According to r²SCAN+D3, Li2GeO3 (space group Cmc21) (remark: without LO-TO splitting) has a top optical phonon of 817 cm⁻¹.